When OsRh₃B₈ (space group Amm2) (-0.8% biaxial strain in the (001) plane) is calculated with LDA, the maximum first-shell bond length around osmium is 2.230 Å and the strain perpendicular to the (001) plane is 0.398 %.
We ran PBEsol on marcasite-type OsP2 (space group Pnnm) (+2% uniaxial strain along [100]) and found that its maximum first-shell bond length around osmium is 2.388 Å and its mean strain normal to the load axis is -0.543 %.